PtNi, (110) slab, approximately 8 Å thick, {100} in cubic notation, with gold replacing the outermost platinum / DFT (PBE) / density of states N(E) averaged over approximately EF ± 0.2 eV 1.392 states/eV per atom / spin polarisation in the vicinity of the Fermi level -61.85 % / highest spin magnetic moment among all atomic sites 0.709 μB
MoP in P-6m2, (11-20) surface, 9.7 Å film / PW91 / density of states N(E) averaged over approximately EF ± 0.2 eV 0.905 states/eV per atom
B2NAs in P1, No. 1 / r2SCAN+D3(BJ) / mass per unit volume 4.321 g/cm3 / nearest-neighbor distance averaged over all atoms 1.641 Å / average distance between As and its 4 nearest neighbours 2.021 Å
Nb6Ta4ZrHfN12 in Cm, No. 8 / rev-vdW-DF2 / density of states N(E) averaged over approximately EF ± 0.4 eV 0.272 states/eV per atom
ordered Zn0.25Cd0.75S in P-43m, No. 215, Br replacing S, on 1 of 16 sublattice sites / DFT (PBE) / cell parameter a 5.862 Å / average distance from the dopant site to its 4 nearest neighbors 2.856 Å / change in average atomic volume 2.854 %
Zn3Hg3Se5Te in P3m1, No. 156, neutral Se antisite on the Hg site (next to 4 Se), pure-element reservoirs, 36-atom supercell / DFT (PBEsol) / formation enthalpy 1.4 eV
NaCl-type magnesium selenide, (001) facet, t_film = 13.6 Å / PET-OMAD-S (machine-learned potential) / surface energy σ 0.4 J m-2
ordered In0.4Al0.6As in Imm2, No. 44 / r2SCAN meta-GGA / computed energy band gap 1.3 eV
MoTaN2 in Imm2, No. 44, (100) facet, t_film = 7.2 Å / DFT (PBEsol) / surface energy σ 2.9 J m-2
ScLuYLaO6 in R3, No. 146 / DFT (PBEsol) / hole conductivity effective mass (directional harmonic mean) 1.290 m₀ / mixing energy relative to Y2LuScO6 and La2LuScO6 in the R3 structure -9.024 meV atom⁻¹
In, (001) film, about 11 Å thick / DFT (PBEsol) / cell parameter a 3.366 Å / nearest-neighbor distance averaged over all atoms 3.308 Å / thickness d from the bottommost to the topmost atom 9.198 Å
Cd5Se2Te3 in I-4m2 / DFT (PBEsol) / E_f -0.4 eV per atom